DFT results

amorphous In-Ga oxide (In:Ga = 1:5), In atom (neighbours O at 2.06, 2.13 and 2.19 Å; nearest metal Ga at 3.12 Å; 2.06 Å from the defect) with the most spin in its sphere at an O vacancy (charge +1; the missing O was bonded to 1 In and 2 Ga; nearest metals In at 2.1 Å, Ga at 2.2 Å, Ga at 2.4 Å, Ga at 2.8 Å and Ga at 2.8 Å) by DFT (r2SCAN) (remark: a learned potential made the glass; this form is never the stable one in HSE06) → l = 0 component of the spin population in the atom's PAW augmentation sphere 0.209 electrons, l = 1 projected spin population in the atom's PAW augmentation sphere 0.081 electrons, spin-up minus spin-down d occupation in the atom's PAW sphere 0.004 electrons
InGaZnO4 in the amorphous state, In atom (neighbours O at 2.07, 2.16, 2.18, 2.19, 2.33 and 2.36 Å; nearest metal Ga at 3.15 Å; 3.94 Å from the defect) at an O vacancy with one H 2.5 Å away (charge 0; as H on metal; the missing O was bonded to 2 In and 2 Zn; the metals nearest to the vacant site are In at 2.3 Å, Zn at 2.4 Å, Zn at 2.4 Å, In at 2.8 Å and Zn at 2.9 Å) by HSE06 on r2SCAN geometries (remark: a learned potential made the glass; it may ionize in a larger cell; this form is never the stable one in HSE06) → l = 0 component of the spin population in the atom's PAW augmentation sphere 0.007 electrons, l = 1 projected spin population in the atom's PAW augmentation sphere 0.001 electrons, spin-up minus spin-down d occupation in the atom's PAW sphere 0.001 electrons